TlTe2O6 (C2/m, #12)
functional: r²SCAN
magnetic moment: 0.0 μB per atom

AlP (aluminum phosphide) (P63mc, #186)
functional: r2SCAN+rVV10
magnetic moment: 0.0 μB per atom

Mo4Al3Ge5 (P1)
functional: r²SCAN
magnetic moment: 0.0 μB per atom

sodium lead lanthanum selenide NaPb2LaSe4 (Imma, #74)
functional: r²SCAN
magnetic moment: 0.0 μB per atom

Dy-Ni-Al compound DyNiAl4 (Cmcm, #63)
functional: r²SCAN
remark: 4f moments left out
magnetic moment: 0.0 μB per atom

Bi2GeSe4 (R-3m)
functional: r2SCAN+D4
magnetic moment: 0.0 μB per atom

zinc tin selenide ZnSnSe3 (C2221, #20)
functional: r2SCAN+rVV10
magnetic moment: 0.0 μB per atom

lithium indium sulfide LiIn2S4 (Fd-3m, #227)
functional: r2SCAN+rVV10
magnetic moment: 0.1 μB per atom

tantalum carbide Ta4C3 (P63/mmc, #194)
functional: GGA-PBEsol
magnetic moment: 0.0 μB per atom

Nd2Te3 (neodymium(III) telluride) (Pnma, #62)
functional: r2SCAN+rVV10
remark: 4f moments left out
magnetic moment: 0.0 μB per atom

TiCu3Au (Cm)
functional: LDA
magnetic moment: 0.0 μB per atom

cobalt gallium germanide Co2GaGe (Fm-3m, #225)
functional: r²SCAN
magnetic moment: 0.4 μB per atom

Ta2SiO6 (P42/mnm)
functional: r²SCAN
magnetic moment: 0.0 μB per atom

magnesium ruthenium boride MgRuB4 (Pbam, #55)
functional: r2SCAN+rVV10
magnetic moment: 0.0 μB per atom

ZnFeAl4O8 (F-43m)
functional: r2SCAN+U
magnetic moment: 0.0 μB per atom

lithium bismuth telluride LiBiTe2 (Fd-3m, #227)
functional: r2SCAN+rVV10
magnetic moment: 0.0 μB per atom

Cu5Zn2Al5 (R-3m)
functional: r²SCAN
magnetic moment: 0.0 μB per atom

MgZr3 (Pm-3m)
functional: r²SCAN
magnetic moment: 0.0 μB per atom

iron chromium oxide FeCrO3 (Pna21, #33)
functional: r2SCAN+U
magnetic moment: 0.0 μB per atom

NiGe2O6 (P42/mnm, #136)
functional: r²SCAN
magnetic moment: 0.0 μB per atom

LaMoN3 (R3c)
functional: r²SCAN
magnetic moment: 0.0 μB per atom

Ta4ReC4 (I4/m)
functional: r²SCAN
magnetic moment: 0.0 μB per atom

Pt-Be-Al compound PtBe4Al (P63mc, #186)
functional: r²SCAN
magnetic moment: 0.0 μB per atom

Hg(IO3)2 (mercuric iodate) (Pca21, #29)
functional: r2SCAN+rVV10
magnetic moment: 0.0 μB per atom